When Ge2Li4MgS7 in Cc is calculated with DFT-r2SCAN, the mean net atomic charge of Li from Bader analysis is 0.89 e, the mean net atomic charge of Mg from Bader analysis is 1.68 e, the mean net atomic charge of Ge from Bader analysis is 1.47 e and the mean net atomic charge of S from Bader analysis is -1.17 e.

When Rb2Se4SrZn2 in C2/m is calculated with r2SCAN+rVV10, the mean net atomic charge of Rb from Bader analysis is 0.80 e, the mean net atomic charge of Sr from Bader analysis is 1.48 e, the mean net atomic charge of Zn from Bader analysis is 0.76 e and the mean net atomic charge of Se from Bader analysis is -1.15 e.

When PPd2Te2 in P6_3/mmc is calculated with r2SCAN+rVV10, the mean net atomic charge of Pd from Bader analysis is -0.07 e, the mean net atomic charge of P from Bader analysis is -0.14 e and the mean net atomic charge of Te from Bader analysis is 0.14 e.

When Ag2O7P2 in C2/m is calculated with DFT-r2SCAN, the mean net atomic charge of Ag from Bader analysis is 1.16 e, the mean net atomic charge of P from Bader analysis is 3.88 e and the mean net atomic charge of O from Bader analysis is -1.44 e.